DFT results

formula & space group & case & theory & formation energy [eV] \\
\hline
PtS$_3$TeZr & P3m1, trigonal & neutral $\mathrm{V_{Te}}$, 24-atom host supercell, chemical potentials taken from the elemental phases & rVV10 & 1.54 \\